Calculated properties

We ran DFT-r2SCAN on PbMg2Se2Te [Immm] (+0.75% uniaxial strain along [001]) and found that its mean electron effective mass is 0.32 m_e.

We ran DFT-PBEsol on Ag3PO4 [P-43m] and found that its reflectance at 589 nm is 13.37 %, its refractive index at 589 nm is 2.088, its extinction coefficient at 589 nm is 0.324, its refractive index at 193 nm is 2.088 and its extinction coefficient at 193 nm is 0.808. Experimentally, Ag3PO4 (cubic, H2_1 type) has a refractive index of 1.975 (at 589 nm).

We ran DFT-r2SCAN on Pd2Ni2GeTa [P4mm] and found that its formation energy is -0.19 eV/atom.

When Nb4Ta3Mo2 [P-3m1] (on the lattice of Nb4W3Mo2) is calculated with r²SCAN+SOC (remark: doubtful), the density of states within about 0.2 eV of the Fermi level is 0.962 states/eV per atom.